- HfAuAl (P31m), neutral He interstitial, 27-atom cell: r2SCAN+SOC density of states within about 0.4 eV of the Fermi level 0.361 states/eV per atom